Nb$_{3}$V$_{8}$Al in P3m1, no. 156, neutral Al-on-Nb antisite (next to 1 Al, 3 Nb and 12 V), 36-atom cell, from the pure elements / PET-OMat-S (machine-learned potential) / formation energy: 0.4 eV
SrPtIn4 in Cmcm, (110) surface, 8.8 Å film / HSE (remark: doubtful) / density of states within about 0.2 eV of the Fermi level: 0.456 states/eV per atom
TaCrB4 in P6/mmm, Co substituting for Cr, 1 in 4 / HSE (remark: doubtful) / density of states within about 0.4 eV of the Fermi level: 0.152 states/eV per atom / spin polarisation near the Fermi level: -2.45 % / net spin moment of the cell: 10.35 μB / largest spin moment on one atom: 2.850 μB
YSc$_{2}$In$_{3}$N$_{6}$ in Pmmm, no. 47, Si-on-N substitution (next to 4 In and 2 Sc), 1 in 24 / PET-OMat-S+D3(BJ) (machine-learned potential) / substitution energy: 4.6 eV
U2N3 in P-3m1 / r²SCAN / density of states within about 0.2 eV of the Fermi level: 0.491 states/eV per atom / spin polarisation near the Fermi level: 100 % / largest spin moment on one atom: 1.252 μB
LaPt$_{3}$Al$_{2}$ in P6/mmm, no. 191, neutral vacancy on the La sublattice, 36-atom cell, from the pure elements / HSE (remark: doubtful: it includes the strain energy of another functional's geometry) / formation energy: 3.0 eV
SiGe$_{2}$N$_{4}$ in P2$_{1}$/m, no. 11, (010) surface plane, 4.5 Å film / HSE06@PBE / calculated band gap: 1.7 eV
Ta$_{4}$CoIr$_{3}$Ge$_{4}$ in R3m, no. 160 / optPBE-vdW (remark: doubtful: the average over energy may be far from the value at the Fermi level itself, and can even change the other way) / density of states within about 0.4 eV of the Fermi level: 0.479 states/eV per atom
Sr$_{2}$MgV$_{2}$O$_{8}$ in R$\bar{3}$m, no. 166 / GGA-PBEsol / mean electron effective mass: 1.91 electron masses
Sc$_{2}$Te$_{3}$ in Fddd, no. 70, (001) surface plane, 12.2 Å film / HISS / ionization potential: 5.6 eV
Hf$_{3}$AlN in Cmcm, no. 63, Ca-on-Hf substitution (14-fold site), 8.33% Ca / r²SCAN / density of states within about 0.4 eV of the Fermi level: 0.466 states/eV per atom
Au3Ag2In3 in P63/mcm / WC / density of states within about 0.4 eV of the Fermi level: 0.283 states/eV per atom
Co$_{3}$Ni$_{3}$Si$_{4}$ in Pmm2, no. 25, neutral vacancy on the Si sublattice (site 2 of 4), 30-atom cell / r2SCAN+rVV10 / density of states within about 0.4 eV of the Fermi level: 0.620 states/eV per atom / spin polarisation near the Fermi level: -30.20 % / net spin moment of the cell: 10.43 μB / largest spin moment on one atom: 1.389 μB
Ti$_{3}$In in Pm$\bar{3}$m, no. 221, (111) surface plane, 4.7 Å film / HSE / work function: 4.1 eV
InSbSnS in R3m, no. 160, (11$\bar{2}$0) surface plane, 9.5 Å film / PET-MAD-S 1.6 (machine-learned potential) / surface energy: 0.2 J/m²
TiZnBi in I4/mmm / r²SCAN / density of states within about 0.2 eV of the Fermi level: 0.567 states/eV per atom
SrSnSe$_{2}$ in Cm, no. 8 / PET-OMAD-S (machine-learned potential) / volume: 28 Å³ per atom
CdHg$_{5}$Te$_{6}$ in P1, no. 1, neutral vacancy on the Te sublattice (site 1 of 6), 24-atom cell, from the pure elements / PET-MAD-S 1.6 (machine-learned potential) / formation energy: 1.5 eV
Ba4AgZn3 in Pmm2, neutral Ba vacancy (next to 7 Zn), 32-atom cell, from the pure elements / PET-OMat-S (machine-learned potential) / formation energy: 1.1 eV
Ta4GaTeSe3S4 in R3m / r²SCAN / density of states within about 0.4 eV of the Fermi level: 0.277 states/eV per atom
Heusler NbCo$_{2}$Al in Fm$\bar{3}$m, no. 225, (110) surface plane, 8.3 Å film / r²SCAN / density of states within about 0.2 eV of the Fermi level: 0.561 states/eV per atom / spin polarisation near the Fermi level: -9.84 % / largest spin moment on one atom: 1.125 μB
TiVNi2SiGe3 in C2/m / LDA (remark: doubtful: it includes the strain energy of another functional's geometry) / energy of mixing from TiVNi2Si4 and TiVNi2Ge4 in the I4/mmm structure: 13.66 meV/atom
Ti3AuN2 in P63/mmc, neutral Ti-on-Au antisite, 48-atom cell / GGA-PBEsol / density of states within about 0.4 eV of the Fermi level: 0.594 states/eV per atom
ordered CuS$_{0.5}$Te$_{0.5}$ in P4mm, no. 99 / r2SCAN+D3(BJ) / formation energy: -0.1 eV per atom